HgW2Se2S2 (P-3m1) / DFT (r2SCAN) / elastic shear modulus 23 GPa / Young's modulus (Y) 58 GPa